trigonal ordered Ge0.875Si0.125 in P3m1, -1.5% uniaxial strain along [11-20] / Tersoff (force field) / wavenumber of the lowest-lying optical phonon at the Brillouin zone centre (negative if imaginary): 74.73 1/cm
monoclinic ordered WSe1.75Te0.25 in Pm, -0.8% biaxial strain in the (001) plane / GFN1-xTB (tight binding) / E_strain: 1.475 meV per atom / ⟨σ∥⟩ (tension positive): -1.571 GPa
trigonal Si2CGe in P3m1, +0.5% biaxial strain in the (0001) plane / LDA / electronic DOS in a window of about ±0.4 eV centered on the Fermi energy: 0.225 states/eV per atom
TaInS2 in P-6m2, +1.5% uniaxial strain along [1-100] / PBEsol / mean transverse strain ε_trans: -0.234 %
orthorhombic AuCuSn8 in C222, -2.4% biaxial strain in the (100) plane / PBE / calculated Eg: 0.0 eV
trigonal TiSSe in P3m1, on the lattice of ZrSSe / PBE+D3(BJ) / bulk modulus K: 14 GPa
orthorhombic gold(III) oxide (Au2O3) in Fdd2 / PBE / arithmetic mean of the Voigt and Reuss shear moduli: 40.15 GPa / Hill-averaged Young's modulus: 103.7 GPa
willemite-II Si3N4 in I-43d, +3.38% shear strain between [001] and [110] / PBEsol (remark: doubtful) / reciprocal of the direction-averaged inverse hole effective mass: 1.230 m_0
Al2NP in P3m1, -2% biaxial strain in the (0001) plane / B3LYP / calculated direct gap Eg,dir: 0.752 eV
WGe2 in I4/mmm, +1.5% shear strain between [100] and [001] / PBEsol / electronic DOS in a window of about ±0.2 eV centered on the Fermi energy: 0.283 states/eV per atom / average Fermi velocity: 4.671 10⁵ m/s / E_strain: 1.537 meV per atom / σ_shear: 2.254 GPa
tetragonal ordered KTa0.5Nb0.5Se3 in P4/mmm / LDA / bulk modulus K: 76 GPa
ScTlS2 in P63/mmc, +3.6% shear strain between [0001] and [1-100] / PBEsol (remark: doubtful) / average electron effective mass: 0.89 m_0
monoclinic InCuH2O2 in C2 / r2SCAN+D3(BJ) (remark: doubtful: it includes the strain energy of another functional's geometry) / enthalpy of formation: -0.7 eV atom⁻¹
orthorhombic ordered CdSnS1.5Te0.5 in Pmmm, at 2 GPa / WC / cell volume per atom: 23 Å³/atom
tetragonal ordered AlP0.8As0.2 in I-4, -3% biaxial strain in the (001) plane / GW (G0W0@PBE) / calculated direct gap Eg,dir: 2.336 eV
tetragonal Ba2ZrPbO6 in P4/mmm / HSE06@PBE / calculated direct gap Eg,dir: 1.842 eV